[r2SCAN meta-GGA] aluminium nitride (space group P63mc), ordered Ga-for-Al substitution (1 per 6 Al sites), wurtzite-type, uncharged Al5GaN6 cell in space group P31m, under pure shear stress along [-12-10] on (10-10), remaining stresses relaxed: distance between the Al-N neighbours that the load stretches most (at 0% shear strain) = 1.894 Å, distance between the Al-N neighbours that the load stretches most (at 1.4% shear strain) = 1.897 Å, distance between the Al-N neighbours that the load stretches most (at 3.5% shear strain) = 1.901 Å, distance between the Al-N neighbours that the load stretches most (at 7% shear strain) = 1.909 Å, distance between the Al-N neighbours that the load stretches most (at 10.5% shear strain) = 1.917 Å, distance between the Al-N neighbours that the load stretches most (at 14% shear strain) = 1.925 Å